{"compound": "V3S2", "space_group": "R32", "method": "DFT (PBE)", "remark": "doubtful: it includes the strain energy of another functional's geometry", "energy of formation [eV per atom]": -0.5}
{"compound": "CN2Ta2V", "space_group": "Amm2, No. 38", "method": "DFT (PBEsol)", "energy of formation [eV per atom]": -1.0}
{"compound": "C15 Laves phase TaV2", "method": "DFT (PBEsol)", "energy of formation [eV per atom]": -0.1}
{"compound": "AlCuTi2", "space_group": "I4/mmm, No. 139", "method": "PET-OMat-S (machine-learned potential)", "energy of formation [eV per atom]": -0.2}
{"compound": "ClCs4I3", "space_group": "Im-3m, No. 229", "method": "DFT (PBEsol)", "energy of formation [eV per atom]": -1.8}
{"compound": "AlGeHSr", "space_group": "P3m1, No. 156", "method": "revPBE", "energy of formation [eV per atom]": -0.5}
{"compound": "O8SnW3", "space_group": "Immm, No. 71", "method": "DFT (PBE)", "energy of formation [eV per atom]": -1.7}
{"compound": "GaInP3Sb", "space_group": "P3m1, No. 156", "method": "LAK", "remark": "doubtful: it includes the strain energy of another functional's geometry", "energy of formation [eV per atom]": 0.0}